Computed values

pyrite-type iridium oxide | r2SCAN meta-GGA | net moment 0.21 μB/atom
Sr2BiFeS5 (Pnma) | r2SCAN+rVV10 | net moment 0.00 μB/atom
HgBeTe2 (I-42d) | r2SCAN+rVV10 | net moment 0.00 μB/atom
Ba3O2Br (P21/m) | r2SCAN meta-GGA | net moment 0.00 μB/atom
Ba2S3 (I41md) | r2SCAN+rVV10 | net moment 0.00 μB/atom
Rb6CdO4 (P63mc) | r2SCAN+rVV10 | net moment 0.00 μB/atom
Sr2PdO3 (Immm) | r2SCAN meta-GGA | net moment 0.00 μB/atom
BaSrTa2O6 (Fm-3m) | r2SCAN meta-GGA | net moment 0.00 μB/atom